Calculated properties

With r²SCAN+rVV10, we obtain for PbS (R3m) a me* of 0.88 m0. As measured, PbS (halite, Fm-3m) has an electron mass of 0.16 m_e (density-of-states).
With PBEsol, we obtain for BaIrPb (P4/nmm) (at 4 GPa) an average volume per atom of 26.1 Å^3/atom.
Calculations on Sr2ZrPdO6 (Fm-3m) with LDA yield a calculated E_gap of 1.48 eV.
With LDA, we obtain for Ni7Ge2Si2 (P3m1) (remark: doubtful: it includes the strain energy of another functional's geometry) an E_f of -0.41 eV atom⁻¹.